When Bi3In3Te5Se in Cm is calculated with GGA-PBEsol, the mean separation ⟨d⟩ between tellurium and its 6 closest neighbors is 3.212 Å and the mean separation ⟨d⟩ between selenium and its 6 closest neighbors is 3.119 Å.